Compound; Space group; Case; Theory; Remark; Result
Ca1 Sb4 V3; No. 69; substitutional W impurity at the vanadium site (site 1 of 2), 1-in-12 replacement; PET-OMAD-S (machine-learned potential); -; substitution energy 1.15 eV
Mo2 Te8 V1 W1; No. 1; neutral Te antisite on the Mo site (site 2 of 2), 24 atoms per supercell, pure elements as reference; PBEsol; doubtful: it includes the strain energy of another functional's geometry; formation energy 2.59 eV
LiUO3; R3c; Hg substituting for Li, 1 in 8; vdW-DF2; doubtful; calculated widest gap near the Fermi level 0.580 eV
Cu2 Hf1 Se3; No. 11; -; vdW-DF-C09; -; calculated band gap 0.45 eV
Rh1 V7; No. 229; substitutional Pt impurity at the Rh site, 1-in-4 replacement; r²SCAN; -; substitution energy -0.47 eV
Al2NP; Pmc21; (110) surface, 12.0 Å film; HISS; doubtful: it includes the strain energy of another functional's geometry; surface energy 0.94 J/m²
Ba4 La1 Mg5(110) surface; No. 123; d_slab = 11.8 Å; PBEsol; -; work function 2.61 eV
RuPdGa2; Fm-3m; neutral Ga-on-Ru antisite, 32-atom cell; HSE12s; -; density of states within about 0.4 eV of the Fermi level 0.340 states/eV per atom
NaIO3; Pnma; (100) surface, 12.8 Å film; HSEsol; -; calculated band gap 4.96 eV
N2 Ti1 W1; No. 156; -; r²SCAN; -; density of states within about 0.4 eV of the Fermi level 0.566 states/eV per atom
Al1 In1 N2; No. 31; -; r²SCAN; -; "lattice constant a 3.290 Å; lattice constant b 11.57 Å; lattice constant c 5.370 Å"
Ag2 Be1 I4; No. 121; -; HSE06; -; "calculated widest gap near the Fermi level 3.593 eV; calculated gap between filled and empty levels 3.593 eV"